PdCu7Co [Imm2] / GGA-PBEsol / calculated E_gap: 0.00 eV